Simulation summary

PBEsol gives TiCrNiAl (F-43m) (-1.2% uniaxial strain along [001]) a lowest optical phonon frequency at Γ (imaginary shown as negative) of 216.4 1/cm. PBEsol predicts that Mo1 S8 Sn2 Zr1 (C2/m) has a lowest optical phonon frequency at Γ (imaginary shown as negative) of -89.69 1/cm. HSE06 gives Ga2SbSe (P4/mmm) a lowest optical phonon frequency at Γ (imaginary shown as negative) of -93.24 1/cm. r2SCAN predicts that Cu1 Ru1 Y1 (Imma) (+1% biaxial strain parallel to (001)) has a lowest optical phonon frequency at Γ (imaginary shown as negative) of 114.0 1/cm. PBEsol predicts that Ca1 Mg4 Si2 Sn2 Sr1 (Amm2) (keeping the SrCaMg$_4$Ga$_2$Sn$_2$ lattice) has a lowest optical phonon frequency at Γ (imaginary shown as negative) of 63.62 1/cm. vdW-DF3-opt1 predicts that Ta4WRe (P4/mmm) has a lowest optical phonon frequency at Γ (imaginary shown as negative) of 73.79 1/cm. r2SCAN predicts that ordered Mg$_{0.4}$Cd$_{0.6}$Se (I$\bar{4}$m2) (-0.5% biaxial strain parallel to (001)) has a lowest optical phonon frequency at Γ (imaginary shown as negative) of 36.52 1/cm, an orientationally averaged electronic relative permittivity ε$_r$,∞ of 5.413 and a n$_{avg}$ (long-wavelength limit, mean over directions) of 2.327. PBEsol predicts that As2 B3 Sb1 (Imm2) (+1.2% biaxial strain parallel to (010)) has a lowest optical phonon frequency at Γ (imaginary shown as negative) of 138.7 1/cm. HSE06+D3 predicts that Bi1 Br1 Ca1 Mg1 (R$\bar{3}$m) has a lowest optical phonon frequency at Γ (imaginary shown as negative) of 39.12 1/cm. PBEsol predicts that Al4 Ga1 In1 N3 P3 (Cm) has a lowest optical phonon frequency at Γ (imaginary shown as negative) of 87.11 1/cm. HSE06 gives ordered Ti$_{0.5}$Hf$_{0.5}$B (Amm2) a lowest optical phonon frequency at Γ (imaginary shown as negative) of 252.7 1/cm. r2SCAN+D3(BJ) gives InSnS3 (P-31m) a lowest optical phonon frequency at Γ (imaginary shown as negative) of 56.04 1/cm.